Formula, Symmetry, Theory, Remark, Formation energy [eV per atom]
Cu4Ag2Ni, No. 107, HSE06, doubtful: it includes the strain energy of another functional's geometry, 0.1
Al4Ga2P3Sb3, No. 115, PET-MAD-S 1.6 (machine-learned potential), -, -0.4